Computed values

* solid In2(OtBu)6, molecular crystal, sp. gr. P1̄, primitive cell with 1 formula unit, fully ordered model (real crystal disordered): r2SCAN+rVV10//rev-vdW-DF2 (remark: the same calculation in rev-vdW-DF2 missed its lab check on differences between like compounds; melting and decomposition are ignored; a very soft mode may overstate the entropy and pressure) base-10 logarithm of the vapor pressure in Pa at 125 °C -0.2
* solid Cr(tBu-amd)2(C4H6N3) (C4H6N3 has SMILES Cc1n[n-]c(C)n1), C2/c molecular crystal with 2 formula units in the primitive unit cell: PBE0-D4//rev-vdW-DF2 (remark: the same calculation in rev-vdW-DF2 missed its lab check on differences between like compounds; melting and decomposition are ignored; this method overstates metal-organics' vapor pressures, on average over tenfold) base-10 logarithm of the vapor pressure in Pa at 25 °C -2.3, base-10 logarithm of the vapor pressure in Pa at 150 °C 3.8, base-10 logarithm of the vapor pressure in Pa at 200 °C 5.3, base-10 logarithm of the vapor pressure in Pa at 250 °C 6.5, subl. temp. (VP = 1 mmHg) 380 K